First-principles data

Formula	Theory	Remark	Result
La on Mo's site in free-standing monolayer 2H-MoTe2	HSE06 hybrid DFT	a lower bound, as the guest's own compounds aren't counted; not checked against measurements	formation energy when neutral (Mo-rich, with La from double-hcp La) 0.02 eV; formation energy when neutral (Te-rich, with La from double-hcp La) -0.98 eV
an adatom of Ti on free-standing monolayer WSe2 (2H) under 4% biaxial tension	HSE06 hybrid DFT	depends on the cell's size; the same atoms are lower as another defect; not checked against measurements	charge-neutral formation energy, hcp Ti reference 2.59 eV